Relaxed structures from a DFT study of interstitial O near the interface of amorphous Al2O3 on amorphous SiO2

They can include metastable forms and reference structures, such as a clean host or a free molecule. Learned potentials proposed many of the starting structures, and made any amorphous part.

A periodic cell (Al104O297Si70, charge -2), relaxed in HSE06:
471
Lattice="11 11 0 -11 11 0 0 0 24.3453" pbc="T T T"
Al 2.373 8.446 0.049
Al 5.304 12.035 0.02
Al 2.474 2.898 0.145
Al -5.671 11.992 0.13
Al 2.457 13.942 0.136
Al 2.352 19.439 0.055
O 2.855 6.362 0.195
Si -3.907 7.402 0.217
O 2.835 17.355 0.212
Si 7.113 7.448 0.291
O 4.166 8.741 0.344
O 1.02 1.928 0.381
Si -2.152 5.122 0.39
O -6.828 8.688 0.362
O 1.009 12.981 0.374
Si -2.123 16.19 0.429
O -6.955 13.143 0.508
O 4.027 13.175 0.476
O -8.578 10.308 0.634
O 2.347 10.329 0.602
Al -5.021 15.846 0.589
Al 5.94 15.814 0.557
Al -10.083 11.204 0.847
Al 0.84 11.243 0.756
Al -0.522 2.773 0.864
Al -0.521 13.827 0.858
O -3.409 4.34 1.115
O -4.954 6.535 1.164
O 6.037 6.569 1.193
Al -1.174 7.739 1.209
O -2.937 8.304 1.207
O -1.584 12.549 1.198
O -3.373 15.383 1.154
Al -1.148 18.794 1.248
O 8.088 8.316 1.296
O 9.416 12.521 1.261
O -1.485 6.014 1.609
Al -7.133 9.971 1.645
Al 3.818 10.071 1.581
O 1.868 8.022 1.695
O -5.863 11.192 1.744
O 5.147 11.24 1.671
O -1.463 17.063 1.659
O 1.849 19.013 1.709
O 2.622 3.68 1.765
O 2.609 14.699 1.773
Al 2.37 6.34 1.929
Al 2.365 17.329 1.946
O -5.582 15.104 2.066
O 5.398 15.093 2.051
Al -6.843 13.94 2.172
Al 4.137 13.929 2.161
O -0.098 3.533 2.4
O -0.103 14.554 2.407
O 0.59 10.865 2.506
O -0.494 8.506 2.579
O -10.349 10.863 2.582
Al -2.508 12.273 2.589
Al 8.491 12.261 2.642
O -0.477 19.534 2.634
Al -3.601 9.092 2.81
O -3.515 10.837 2.789
O 7.466 10.839 2.814
O 1.16 5.535 2.893
Al -5.585 6.777 2.902
Al 5.415 6.788 2.933
O -5.218 8.47 2.909
Al 7.403 9.097 2.87
Al 1.245 9.2 2.867
O 1.172 16.539 2.948
Al 1.263 20.182 2.923
Al -3.899 4.111 2.978
Al -0.708 5.136 2.962
O 5.799 8.466 2.981
Al -3.887 15.12 2.999
Al -0.7 16.155 2.997
O -3.931 13.276 3.105
O 7.058 13.275 3.094
Al 1.505 3.697 3.182
O 3.667 6.444 3.186
O -7.917 9.844 3.207
O 3.073 9.907 3.161
Al 5.901 11.866 3.246
Al 1.495 14.692 3.207
O 3.672 17.438 3.193
Al -5.088 11.867 3.268
O -6.601 12.992 3.63
O 4.384 12.978 3.614
O -2.27 4.386 3.669
O -2.263 15.4 3.685
O 1.641 2.014 3.902
O -4.658 5.609 3.9
Al 0.311 11.872 3.929
O 1.637 13.001 3.897
O -4.659 16.613 3.924
Al 0.315 0.886 3.978
O 9.583 12.336 4.03
O -1.407 12.361 3.977
O -2.624 8.374 4.058
O 8.39 8.4 4.115
O -0.838 6.247 4.303
Al -0.808 7.976 4.318
O -0.841 17.268 4.333
O 2.745 4.086 4.421
O 2.744 15.067 4.445
Al -0.807 18.993 4.36
O 0.978 8.54 4.498
O 0.984 19.535 4.554
Al -7.142 10.284 4.712
Al 3.856 10.292 4.683
O -5.461 10.834 4.688
O 5.536 10.849 4.685
Al 3.039 5.758 4.789
Al 3.034 16.746 4.804
Al -7.866 13.347 4.983
Al 3.139 13.333 4.995
Al -1.873 5.174 5.334
O -0.13 3.281 5.439
O 0.241 10.885 5.449
Al -1.587 13.382 5.416
O -0.143 14.355 5.383
Al -1.871 16.186 5.352
Al -1.597 2.348 5.472
O -10.758 10.89 5.493
O -7.433 8.802 5.644
O 3.578 8.801 5.601
O -8.027 11.532 5.601
O 2.972 11.529 5.596
Al -4.78 5.929 5.743
O 4.41 5.703 5.823
Al -3.102 8.201 5.779
Al 7.89 8.211 5.825
O 4.416 16.69 5.825
Al -4.783 16.945 5.763
O -3.006 6.374 5.973
Al 1.888 8.328 5.956
O -2.634 14.645 6.05
O -3.012 17.384 5.992
Al 1.885 19.314 6.008
O -2.612 3.645 6.076
O 2.002 6.587 6.118
O -4.89 7.724 6.136
O -3.018 10.031 6.082
O 7.97 10.035 6.131
O 6.106 7.739 6.177
O -1.175 8.32 6.16
Al -4.486 11.019 6.226
Al 6.501 11.035 6.239
O 2.019 17.578 6.161
O -1.163 19.341 6.2
Al -1.309 10.441 6.432
Al 9.688 10.417 6.479
Al -9.406 11.139 6.616
Al 1.584 11.132 6.603
O -4.438 12.658 6.598
O 6.593 12.679 6.575
O -0.7 5.473 6.709
O -1.508 12.238 6.731
O 3.55 13.946 6.69
O -7.486 13.962 6.664
O -0.696 16.485 6.722
O 9.492 12.218 6.792
Al -6.251 8.51 6.902
Al 4.736 8.553 6.905
Al -0.028 3.919 7.041
Al 0.006 14.936 7.007
O -4.901 15.581 7.004
O 6.12 15.589 6.997
Al -3.889 14.159 7.146
Al 7.12 14.168 7.177
Al 4.343 4.53 7.263
O 1.695 9.489 7.324
O -5.373 9.977 7.269
O 5.588 10.031 7.296
Al 4.373 15.525 7.29
O -9.293 9.506 7.378
Al -1.17 6.895 7.62
O 1.248 12.494 7.641
Al -1.157 17.905 7.637
O 1.28 1.448 7.72
O 1.544 4.225 7.681
O 1.575 15.224 7.669
Al 1.845 5.936 7.841
Al 1.881 16.923 7.9
Al 2.526 2.806 8.249
O -0.871 10.485 8.162
O 10.134 10.465 8.209
Al 2.526 13.781 8.239
O 3.541 5.831 8.332
Al -0.476 12.324 8.335
O -0.869 14.122 8.333
O 3.594 16.853 8.344
Al -0.478 1.3 8.369
O -0.864 3.103 8.396
O 0.467 6.941 8.463
O -2.213 8.111 8.522
O -6.981 8.731 8.529
O 3.988 8.723 8.509
O 0.488 17.947 8.472
O -2.215 19.116 8.523
O -2.265 5.69 8.749
O -2.285 16.695 8.711
O -3.632 14.288 8.941
O -6.732 14.564 8.94
Al -8.541 9.372 9.037
Al 2.442 9.398 9.027
Al -5.262 9.581 9.011
O 7.362 14.303 8.97
O 4.31 14.599 8.991
Al 5.693 9.607 9.052
Al -2.032 9.708 9.224
Al 8.939 9.704 9.257
O -3.654 10.369 9.328
Al -2.013 15.053 9.305
Al -2.023 4.037 9.36
Al -3.221 6.992 9.427
O 7.326 10.359 9.361
Al -3.248 17.994 9.387
O -4.754 7.893 9.625
O 6.22 7.878 9.586
O -5.921 11.077 9.731
O 2.228 10.874 9.823
Al -5.169 14.619 9.817
O 1.962 2.72 9.943
O 5.032 11.008 9.887
O 1.974 13.707 9.926
Al 5.861 14.588 9.925
O -8.535 10.845 9.985
Al 3.71 5.321 10.126
Al 3.771 16.297 10.134
O 1.795 16.434 10.138
O -0.105 1.007 10.183
O 1.751 5.432 10.175
Al 0.693 6.872 10.249
O -0.197 12.097 10.159
O 1.91 8.188 10.3
Al 0.704 17.852 10.255
O 1.921 19.187 10.312
O -5.4 16.254 10.364
O 5.652 16.259 10.425
Al -4.316 11.616 10.527
Al 6.739 11.542 10.691
O -1.434 9.874 10.822
O 9.574 9.853 10.845
Al -9.378 12.232 10.822
Al 1.661 12.19 10.796
O -1.205 15.152 10.838
O -1.258 4.152 10.91
O 8.378 12.226 10.879
O -2.711 12.192 10.96
O 3.998 6.848 11.086
Al -6.95 10.805 11.13
O -5.079 13.383 11.094
O -3.208 17.685 11.099
O 4.033 17.846 11.117
O -3.2 6.729 11.154
Al -5.115 6.937 11.232
Al 5.858 6.925 11.175
O -0.674 7.234 11.192
Si -1.319 11.423 11.191
Si 9.704 11.398 11.211
O 5.971 13.359 11.196
O -0.675 18.223 11.162
Al 1.54 3.945 11.288
Al 1.572 14.924 11.259
Al 4.421 10.745 11.52
Si 2.933 7.953 11.616
Si 2.959 18.951 11.623
O 3.343 4.15 11.68
O 3.361 15.134 11.685
O -7.293 9.295 11.881
O 3.663 9.277 11.945
O -5.18 10.907 11.955
O 6.029 10.889 12.125
O 3.176 11.875 12.127
O -7.88 11.965 12.086
Si -1.947 18.03 12.121
O 0.98 2.359 12.184
Si -1.927 7.045 12.169
O 1.014 13.338 12.159
O -3.386 14.956 12.179
O -3.416 3.932 12.325
Si -1.805 15.26 12.334
Si -1.846 4.257 12.416
O 0.926 4.92 12.628
Si -4.543 13.956 12.576
O 0.936 15.937 12.568
O 1.981 7.333 12.744
O 5.994 7.685 12.72
O -0.751 11.604 12.695
O 10.248 11.606 12.716
Si 6.467 13.859 12.723
O -4.965 7.761 12.783
O 2.022 18.341 12.765
O -1.712 16.706 13.011
O -1.729 5.724 13.063
O -2.44 19.178 13.115
O -2.405 8.207 13.182
Si -0.174 2.001 13.308
Si 3.74 4.04 13.273
Si -0.152 12.999 13.268
O -1.241 14.155 13.328
O -5.655 14.875 13.305
Si 3.726 14.982 13.291
O -1.228 3.18 13.409
O 5.318 14.807 13.382
Si -4.868 11.25 13.504
O -4.115 12.697 13.5
Si 1.654 5.965 13.578
Si 1.659 16.95 13.563
Si -7.708 12.116 13.717
O 6.945 12.705 13.723
Si 7.046 8.302 13.768
Si -3.91 8.406 13.805
Si 3.323 12.063 13.766
O 3.098 5.312 14.041
O -7.833 13.7 14.001
O 3.112 13.656 14.001
O 3.082 16.273 14.041
O -4.056 10.02 14.102
O 6.902 9.842 14.164
O -6.295 11.512 14.205
O 4.709 11.514 14.337
O -8.789 11.229 14.487
O 2.17 11.196 14.501
Si 6.347 11.327 14.453
O 0.231 1.762 14.835
O 0.711 6.41 14.791
O 0.229 12.814 14.812
O 0.707 17.384 14.77
O 6.959 7.433 15.134
O -4.04 7.762 15.282
Si -9.928 11.609 15.574
Si 1.102 11.714 15.593
O 6.772 11.461 16.014
O 0.28 21.291 15.952
Si 0.02 6.603 16.221
O 0.18 10.556 16.189
Si -0.042 17.547 16.178
O -1.175 16.41 16.413
O -0.719 18.992 16.383
O -1.26 5.649 16.463
O -0.471 8.121 16.462
Si 6.772 7.673 16.727
O 1.883 12.411 16.799
Si -4.216 7.96 16.87
O -9.276 12.241 16.885
O 6.929 9.188 17.133
Si -0.527 20.447 17.081
O 5.331 7.004 17.152
O 1.135 6.27 17.322
O -5.708 7.489 17.293
O -3.936 9.536 17.261
Si -0.23 9.469 17.303
Si 7.556 10.844 17.349
O 1.078 17.349 17.316
O 9.125 10.196 17.434
O -3.266 17.598 17.489
O -3.25 6.931 17.639
O -2.791 12.175 17.599
O 8.299 12.505 17.601
O 1.599 3.705 17.707
O 1.633 14.805 17.737
Si -2.172 16.476 17.696
Si -2.201 5.717 17.792
O 3.239 8.241 17.9
O -8.028 8.392 17.908
O -2.78 14.957 17.884
O -2.887 4.271 17.97
O -1.546 9.937 18.105
Si -3.007 10.601 18.086
Si 1.844 13.27 18.137
Si 1.792 2.183 18.165
Si 1.804 5.193 18.29
O 3.365 5.59 18.329
Si 4.21 6.985 18.262
Si -6.932 7.253 18.293
Si 1.805 16.31 18.284
O 3.358 16.782 18.272
O 0.885 9.277 18.444
O 0.461 20.225 18.387
Si -2.982 13.507 18.56
Si 8.096 13.739 18.564
O 6.706 10.953 18.797
O -7.74 12.994 18.83
O 3.248 13.103 18.906
O -1.275 6.201 19.046
Si -9.046 9.08 18.966
Si 2.379 9.07 18.973
O -1.309 17.013 18.972
O 3.041 10.504 19.245
O 0.714 12.655 19.157
O -4.482 13.274 19.166
O 0.745 1.685 19.31
O -8.475 10.527 19.346
O 6.685 13.537 19.386
O -3.703 10.782 19.554
O -1.735 2.763 19.72
O 1.055 5.228 19.731
O 1.077 16.323 19.744
O 4.724 7.161 19.816
O -1.969 13.444 19.846
O -6.469 7.427 19.851
Si -7.702 11.802 19.926
Si 6.378 12.033 19.923
Si 3.393 11.892 19.971
Si -4.687 11.957 20.107
O -6.186 11.396 20.16
Si -0.339 5.835 20.311
O 2.412 8.189 20.338
Si -0.398 16.767 20.278
O 2.116 19.168 20.322
O 4.872 11.917 20.511
Si 0.736 12.36 20.765
Si 0.834 1.468 20.922
Si 3.698 7.487 21.028
Si -7.539 7.616 21.059
O -1.292 15.707 21.103
Si -1.387 3.278 21.193
O -1.233 4.864 21.23
O 2.297 12.142 21.166
O -8.556 12.322 21.232
Si -1.43 14.135 21.216
O 0.07 6.973 21.344
O -0.158 11.12 21.26
O 7.202 11.771 21.285
O -0.162 17.9 21.374
O 0.115 0.172 21.544
O 0.072 13.613 21.531
O 0.074 2.696 21.634
O -4.413 12.382 21.615
O 3.325 6.192 21.915
O 3.262 17.26 21.918
O 4.392 8.542 22.034
O -6.865 8.691 22.075
O -2.546 2.881 22.238
O -1.143 8.984 22.189
O -1.108 20.066 22.196
O -2.429 13.807 22.437
Si -0.972 10.535 22.546
Si 0.015 7.93 22.621
Si 7.762 12.467 22.611
Si -0.061 18.897 22.623
Si 10.186 10.553 22.726
O -2.422 11.206 22.749
Si -3.341 12.523 22.796
O 1.508 8.456 22.935
O 1.468 19.327 22.942
O 8.89 11.417 23.062
O 2.443 15.102 23.246
O 2.474 4.074 23.272
Si 3.402 5.378 23.304
Si -6.001 9.134 23.333
Si 5.046 9.157 23.333
O 5.029 10.726 23.31
Si 3.366 16.41 23.287
O -5.853 10.698 23.38
O -4.605 8.306 23.457
O 4.935 4.938 23.61
O 6.483 8.446 23.581
O 4.901 15.963 23.577
O 6.721 12.797 23.803
O -3.018 6.222 23.86
O -0.206 10.588 23.946
O -3.042 17.255 23.904
O -0.481 7.359 24.052
O -0.58 18.35 24.053
O -1.069 4.106 24.218
O -4.176 12.77 24.151
O -1.034 15.191 24.237
O -0.115 21.348 24.16
